DFT results

| Compound | System | Theory | Remark | ΔE‡ relative to the adsorbed reactants [eV] | Transition-state energy relative to the separated reactants [eV] | E(TS) − E(adsorbed products) [eV] |
|---|---|---|---|---|---|---|
| α-cristobalite SiO2(101) with 4.9 OCH3 per nm² | etch step (*O)3Si(OCH3) + HF(g) → (*O)3SiF + CH3OH(g) (HF replacing OCH3), 1.63 nm² cell | HSE06-D3(BJ)//r2SCAN+rVV10 | r2SCAN+rVV10 missed its lab check on barriers | 1.26 | 0.81 | 1.43 |